Within RPBE//rev-vdW-DF2, the reaction TaCp2* + H* → Ta(Cp)* + CpH* on Si-terminated TaSi2(10-12) (remark: the saddle is only one stage's, and another may be higher; the barrier may be far too high, as the path may not begin at the reactant's lowest pose; DFT didn't follow the whole path) is found to have an activation energy Ea (reference: reactants adsorbed separately) of 1.30 eV.
Within rev-vdW-DF2, the reaction Ni(tmeda)Cl* + Al(CH3)3Cl* → Ni(tmeda)(CH3)Cl* + Al(CH3)2Cl* on Ni(111) (tmeda: tetramethylethylenediamine) (remark: this method puts whole depositions too far uphill; a bond is so stretched that an adsorbate may be little more than its pieces; a pose with a barely broken bond is lower) is found to have a reaction energy relative to isolated adsorbed species, without coadsorbate interactions of 0.58 eV.
Within PBEsol on r²SCAN+rVV10 geometries, brookite TiO2(111) (Pbca, free-standing slab, 4 cation layers) (top and bottom surfaces each with 4 H2O added per 74 Å², Miller indices of the 9.2 × 5.4 × 5.1 Å cell) (remark: not checked against measurements; sensitive to the arrangement of H) is found to have a magnitude of the vacuum-level step across the film of 0.00 eV.
Within RPBE//rev-vdW-DF2, the reaction CN* → C* + N* on Ru/Si-terminated CsCl-type RuSi(110) precovered with 14.4 Si per nm² (0.97 nm² cell) (remark: the surface itself rearranges; an adsorbed state may be short-lived; only an estimate, as no saddle converged) is found to have an Ea from the adsorbed reactant of 2.00 eV.
Within r²SCAN+rVV10, an individual Au atom on the (100) surface of Rh (remark: this method missed its lab check on metal adatoms; the program warned about an electronic state) is found to have an energy change on adsorbing an isolated atom on the surface (negative if bound) of -3.958 eV.
heavily sulfur-doped InN (P63mc, 6.25% of the nitrogen replaced, 2.0×10²¹ dopant atoms/cm³) (periodic dopants in the neutral charge state, lattice vectors of the r2SCAN-relaxed undoped host, spin-orbit effects omitted) was studied in HSE06 on r²SCAN geometries (remark: this method missed its lab check), where its Fermi level position above the VBM equals 2.688 eV, its increase in the optical absorption threshold energy equals 2.308 eV, its conduction-electron optical mass m_opt equals 0.516 m0 and its bare plasma energy equals 2.32 eV.
the dissociation of adsorbed CF into C and F adatoms on Ru(0001) with 3.9 preadsorbed O atoms per nm² (simulation cell of 1.02 nm² in the surface plane) was studied in r²SCAN+rVV10//rev-vdW-DF2 (remark: not checked against measurements), where its reaction energy relative to isolated adsorbed species, without coadsorbate interactions equals -0.25 eV.
Within B3LYP-D4/C-PCM, the nucleophilic cleavage by F⁻ of the Si–N bond in the SiF3-N(SiH3)2 cluster model of Si3N4 in aqueous media (2 added explicit waters, c(etchant) = 1 mol/L, along the associative path) (remark: this method missed its lab check; ωB97M-V's Si-N barriers are far below those from measured etch rates) is found to have a Gibbs energy change at 25 °C on going from the structure at the foot of the ωB97M-V barrier to the one at its top of 57.4 kJ/mol.
Within r2SCAN, Be migration by the interstitial mechanism in Ni3Si (space group Pm-3m) is found to have a net atomic charge of Be from Bader analysis, lowest-energy state of 1.48 e, a magnetic moment of Be in the lowest-energy state of 0 μ_B, a relaxation volume Ω_rel of the lowest-energy state of 12.5 Å3, a shortest Be-Ni distance in the lowest-energy state of 1.91 Å and a shortest Be-Si distance in the lowest-energy state of 2.13 Å.
Within PBEsol on r²SCAN geometries, vacancy-mediated lithium diffusion in vanadium aluminum carbide (V2AlC) (space group P63/mmc) (substitutional on the Al site, paired with V_Al) (remark: not checked against measurements) is found to have a vacancy–solute binding energy, positive for attraction of -0.11 eV.
the aqueous cleavage of the Ge-Si bond of Ge(SiH3)(OH)2-SiH3 (a cluster model of SiGe) by OH⁻ (1 further explicit water, etchant at 1 mol/L, associative path) was studied in ωB97M-V/SMD//B3LYP-D4 (remark: this method missed its lab check; with so few waters the separated reactants lie too high, so the etchant seems too reactive), where its product-complex free energy at 25 °C, referenced to the free reactants equals -35.1 kJ/mol.
the oxidation of the Ge-Si bond in the SiGe cluster model Ge(GeH3)(SiH3)(OH)-SiH3 by aqueous peracetic acid (stepwise oxidation mechanism, 3 additional explicit waters, etchant concentration 1 mol/L) was studied in ωB97M-V/C-PCM//B3LYP-D4 (remark: this method missed its lab check; the vibrations don't confirm a saddle; ωB97M-V's barriers for Ge and SiGe are far above those from measured etch rates), where its activation free energy at 25 °C (largest rise from the reactants or any earlier minimum) equals 81.4 kJ/mol and its log10 of the per-bond transition state theory rate in s⁻¹ at 25 °C in 1 M etchant equals -1.5.
Within r²SCAN+rVV10, Ta/Cu(110) (single adatom, 3% biaxial tensile strain) is found to have a nearest Cu neighbor distance in the transition-state geometry of the most favorable hop of 2.43 Å, a vertical distance above the clean surface's outermost atom at the saddle of the minimum-barrier hop of 0.95 Å, a Bader charge at the saddle point for the most favorable hop of 0.79 e and an abs(μ_spin) on the adatom (Hirshfeld, easiest-hop saddle) of 1.03 μ_B.
Within LAK on r²SCAN+rVV10 geometries, 2H-MoTe2:Ta (P63/mmc, [Ta] = 5.4×10²⁰ cm⁻³, 4.17% of Mo sites) (layered bulk, periodic dopants (q = 0), undoped r2SCAN+rVV10 cell, w/o SOC) (remark: the same calculation in HSE06 missed its lab check) is found to have a calculated doping-induced band gap change between the host-like band edges of -0.018 eV.
Within LAK on r²SCAN geometries, a Ga atom (bonded to 4 O; 2.86 Å from the defect) at interstitial H (charge -1; as H on metal; nearest metals Ga at 1.7 Å, Ga at 1.8 Å, Ga at 2.7 Å, Ga at 2.9 Å and Zn at 3.2 Å) in amorphous multicomponent oxide with In, Ga and Zn cations in a mole ratio of 1:4:1 (remark: such values missed their lab check; a learned potential made the glass; usually not the lowest form at this charge; the sign means little, as η is near 1) is found to have a ⁷¹Ga quadrupole coupling constant (C_Q) of -12.9 MHz.
the gas-phase reaction BCl2CH3 + HCl → BCl3 + CH4 was studied in PW6B95-D3(BJ)//ωB97X-D3(BJ), where its enthalpy of reaction at 298 K equals -64.6 kJ/mol.